Computed values

HISS run on tetragonal Ba₅Ga (P4/mmm, #123) finished: near-Fermi-level density of states (DOS, window half-width ≈ 0.2 eV) = 1.204 states/eV per atom